First-principles data

Crystal, System, Method, Remark, Binding energy (positive if bound) relative to a free O atom (charge 0 before and after) [eV], Binding energy (positive if bound) relative to a free O atom (charge -1 before and after) [eV], Binding energy (positive if bound) relative to a free O atom (Fermi level at mid-gap of Si) [eV], Binding energy (positive if bound) relative to a free O atom (Fermi level at the CBM of Si) [eV]
SiO2 on (001) silicon (model 3), "Si dangling bond (backed by three Si, a centre of the Pb family) with added O near the interface, 0.9 Å on the silicon side of interface no. 1", HISS, "one site in one model; the site was built around H, so may be tight; a lower structure may be missing; the passivant also bonds to other atoms; includes a wider rearrangement of the stack; its rebonding leaves an atom further out short of a bond; not checked against measurements", 7.51, 7.20, 7.51, 7.30